{"formula": "AuCu I", "case": "+1% [100] uniaxial strain", "xc": "rMS-RPBEl", "remark": "doubtful", "strain-induced change in total energy [meV per atom]": 0.520}
{"formula": "BaHfP2O8", "sg": "P-3m1", "case": "-0.75% biaxial strain in the (0001) plane", "xc": "MACE-MPA-0 (machine-learned potential)", "strain-induced change in total energy [meV per atom]": 1.149, "avg. in-plane stress (+ = tension) [GPa]": -1.578}
{"formula": "cubic AuHfIn", "sg": "F-43m, cubic", "case": "(001) in-plane biaxial strain of +1%", "xc": "MS0", "strain-induced change in total energy [meV per atom]": 2.545, "avg. in-plane stress (+ = tension) [GPa]": 1.898}
{"formula": "zinc blende MgSe", "case": "(111) in-plane biaxial strain of +0.75%", "xc": "PBEsol+D3", "strain-induced change in total energy [meV per atom]": 0.725, "avg. in-plane stress (+ = tension) [GPa]": 0.591}
{"formula": "beta-cristobalite SiO2", "sg": "I-42d", "case": "+3% shear strain between [110] and [001]", "xc": "PET-OMat-S+D3(BJ) (machine-learned potential)", "strain-induced change in total energy [meV per atom]": 1.435, "tangential stress [GPa]": 0.921}
{"formula": "InO4V-V", "case": "(100) in-plane biaxial strain of -1.5%", "xc": "PET-OMat-S (machine-learned potential)", "strain-induced change in total energy [meV per atom]": 3.794, "avg. in-plane stress (+ = tension) [GPa]": -3.578}
{"formula": "monoclinic Br2ClY", "sg": "C2/m, monoclinic", "case": "under biaxial strain of +2.25% in the (001) plane, other dimensions fixed", "xc": "PET-MAD-S 1.6+D3(BJ) (machine-learned potential)", "strain-induced change in total energy [meV per atom]": 3.815, "avg. in-plane stress (+ = tension) [GPa]": 0.775}
{"formula": "tetragonal Al2AsGaP2", "sg": "I-4m2, tetragonal", "case": "(001) in-plane biaxial strain of +4.5%", "xc": "DFT-r2SCAN", "strain-induced change in total energy [meV per atom]": 33.18, "avg. in-plane stress (+ = tension) [GPa]": 5.349}